{"formula": "Pt2AgB", "sg": "P21/m, no. 11", "case": "(110) surface plane, 12.5 Å thick", "xc": "HSEsol", "work function Φ [eV]": 5.08}